Computed values

r²SCAN gives Ca3Ag3SiP2 (P-62m) a particle elongation (Gibbs–Wulff construction) of 1, a flatness of the equilibrium crystal shape of 1.02, an area fraction of the dominant facet family in the Wulff shape of 28 %, a weighted surface energy γ̄ (Wulff shape) of 0.984 J/m², a formation energy ΔE<sub>f</sub> for a 5 nm crystallite of -0.590 eV/atom and a sphericity of the equilibrium crystal shape of 0.97.
r²SCAN predicts that HoMgNi intermetallic (No. 189) has a bulk modulus K of 73 GPa.
a hydrogen-like model (on r2SCAN+rVV10's band mass) gives Li<sub>i</sub> in AgCu<sub>3</sub>In<sub>4</sub>Te<sub>8</sub> (silver copper indium telluride) (No. 1) (remark: a hydrogen-like estimate) a donor ionization energy of 0.01 eV and a distance of the deepest charge transition level from the closer band edge of 0.01 eV.
r2SCAN+D4 predicts that GeS (No. 63) has a crystallographic density D<sub>x</sub> of 3.59 g/cm3 and a formation energy ΔE<sub>cp</sub> relative to the most competing phases of 27 meV per atom. Experimentally, GeS (amorphous) has a density of 3.31 g/cm³ (freshly precipitated powder).
HSE06 gives AgCuHgSnTe<sub>4</sub> (No. 82) a calculated energy gap of 0.28 eV.
r²SCAN gives Zr<sub>2</sub>TiN (zirconium titanium nitride) (No. 194) a bulk modulus K of 133 GPa.
r²SCAN predicts that Rb<sub>24</sub>La<sub>7</sub>BiSb<sub>16</sub>O<sub>48</sub> (No. 164) has a total magnetic moment per atom of 0.00 μ_B/atom.
r²SCAN gives the (1 1 1) facet of Zr<sub>2</sub>Al intermetallic (No. 140) a work function of 3.77 eV.